Computed values

| formula | experiment | method | remark | result |
|---|---|---|---|---|
| cubic potassium magnesium fluoride (100)/tetragonal AlGaAs2 (001) [zincblende (100)] interface | - | r2SCAN+rVV10 with HSE06 band edges | - | VBO (KMgF3 relative to AlGaAs2) -5.11 eV; CBO (KMgF3 relative to AlGaAs2) 2.94 eV |
| R-3m CdCN2(01-12) on Fd-3m C(100) | - | r2SCAN+rVV10 with HSE06 band edges | - | VBO (CdCN2 relative to C) -0.256 eV; CBO (CdCN2 relative to C) -1.96 eV |
| orthorhombic strontium stannate (010)/orthorhombic Bi2Al4O9 (001) interface, lattice match 4 | - | r2SCAN+rVV10 with HSE06 band edges | - | VBO (SrSnO3 relative to Bi2Al4O9) -0.237 eV; CBO (SrSnO3 relative to Bi2Al4O9) -0.523 eV |
| Cmcm InBr(010) on R-3m Bi2Te3(0001) | - | r2SCAN+rVV10 with HSE06 band edges | - | VBO (InBr relative to Bi2Te3) 0.821 eV; CBO (InBr relative to Bi2Te3) 1.87 eV |
| tetragonal iron trigallide (001)/orthorhombic zinc chloride (010) interface | - | r2SCAN+rVV10 with HSE06 band edges | - | VBO (FeGa3 relative to ZnCl2) 4.14 eV; CBO (FeGa3 relative to ZnCl2) -0.507 eV |
| Fm-3m NaBr(110) on P42/mmc PtS(100), fit 3 | - | r2SCAN+rVV10 with HSE06 band edges | - | VBO (NaBr relative to PtS) -2.02 eV; CBO (NaBr relative to PtS) 1.76 eV |
| Fm-3m MgO(100) on I-4 Cu2ZnGeTe4(100), fit 2 | - | r2SCAN+rVV10 with HSE06 band edges | - | VBO (MgO relative to Cu2ZnGeTe4) -1.71 eV; CBO (MgO relative to Cu2ZnGeTe4) 4.59 eV |
| P3221 SiO2(10-10) on R-3c LaAlO3(11-20), fit 3 | the interface of SiO2 with LaAlO3: valence band offset 2.5 eV (LaAlO3's edge is the higher) | r2SCAN+rVV10 with HSE06 band edges | - | VBO (SiO2 relative to LaAlO3) -1.76 eV; CBO (SiO2 relative to LaAlO3) 0.865 eV |
| Fm-3m AgCl(110) on P4mm PbTiO3(100) | - | r2SCAN+rVV10 with HSE06 band edges | - | VBO (AgCl relative to PbTiO3) -0.0299 eV; CBO (AgCl relative to PbTiO3) -0.528 eV |
| orthorhombic strontium hafnate (010)/orthorhombic barium titanate (100) interface | - | r2SCAN+rVV10 with HSE06 band edges | - | VBO (SrHfO3 relative to BaTiO3) -0.354 eV; CBO (SrHfO3 relative to BaTiO3) 1.87 eV |
| cubic barium zirconate (110)/cubic indium arsenide (110) interface | - | r2SCAN+rVV10 with HSE06 band edges | - | VBO (BaZrO3 relative to InAs) -3.14 eV; CBO (BaZrO3 relative to InAs) 1.24 eV |
| rhombohedral barium hexafluorotitanate (11-20)/cubic aluminum arsenide (110) interface | - | r2SCAN+rVV10 with HSE06 band edges | - | VBO (BaTiF6 relative to AlAs) -5.93 eV; CBO (BaTiF6 relative to AlAs) -1.27 eV |
| hexagonal lead iodide (0001) [4H polytype]/hexagonal molybdenum ditelluride (0001) interface | - | r2SCAN+rVV10 with HSE06 band edges | - | VBO (PbI2 relative to MoTe2) -1.39 eV; CBO (PbI2 relative to MoTe2) -0.395 eV |
| Fm-3m NaF(100) on Immm K2PtS2(013), fit 2 | - | r2SCAN+rVV10 with HSE06 band edges | - | VBO (NaF relative to K2PtS2) -4.64 eV; CBO (NaF relative to K2PtS2) 1.80 eV |
| Fm-3m NaBr(100) on I-42d CdGeAs2(100) | - | r2SCAN+rVV10 with HSE06 band edges | - | VBO (NaBr relative to CdGeAs2) -2.75 eV; CBO (NaBr relative to CdGeAs2) 2.13 eV |
| hexagonal aluminum nitride (11-20)/orthorhombic cadmium diphosphide (010) interface, lattice match 3 | - | r2SCAN+rVV10 with HSE06 band edges | - | VBO (AlN relative to CdP2) -2.36 eV; CBO (AlN relative to CdP2) 1.16 eV |
| Pnma NdRhO3(100) on Pca21 ZrO2(100) | - | r2SCAN+rVV10 with HSE06 band edges | 4f levels left out | VBO (NdRhO3 relative to ZrO2) 1.76 eV; CBO (NdRhO3 relative to ZrO2) -1.47 eV |
| rhombohedral aluminum fluoride (11-20)/trigonal barium magnesium niobate (11-20) interface | - | r2SCAN+rVV10 with HSE06 band edges | - | VBO (AlF3 relative to Ba3MgNb2O9) -3.89 eV; CBO (AlF3 relative to Ba3MgNb2O9) 2.60 eV |
| cubic mercuric fluoride (110)/orthorhombic calcium stannate (100) interface | - | r2SCAN+rVV10 with HSE06 band edges | - | VBO (HgF2 relative to CaSnO3) -1.69 eV; CBO (HgF2 relative to CaSnO3) -3.41 eV |
| Fm-3m NaCl(100) on P4/nmm ThOSe(001) | - | r2SCAN+rVV10 with HSE06 band edges | - | VBO (NaCl relative to ThOSe) -2.32 eV; CBO (NaCl relative to ThOSe) 3.06 eV |
| Fm-3m SrS(100) on P63/mmc BN(0001) | - | r2SCAN+rVV10 with HSE06 band edges | - | VBO (SrS relative to BN) 1.72 eV; CBO (SrS relative to BN) -0.383 eV |
| cubic potassium selenide (111)/rhombohedral boron suboxide (0001) interface | - | r2SCAN+rVV10 with HSE06 band edges | - | VBO (K2Se relative to B6O) -0.492 eV; CBO (K2Se relative to B6O) -0.335 eV |
| cubic potassium fluoride (100)/cubic Sr3BiN (100) interface | - | r2SCAN+rVV10 with HSE06 band edges | - | VBO (KF relative to Sr3BiN) -6.88 eV; CBO (KF relative to Sr3BiN) 0.794 eV |
| cubic lithium bromide (110)/orthorhombic calcium orthostannate (101) interface | - | r2SCAN+rVV10 with HSE06 band edges | - | VBO (LiBr relative to Ca2SnO4) 0.129 eV; CBO (LiBr relative to Ca2SnO4) 1.79 eV |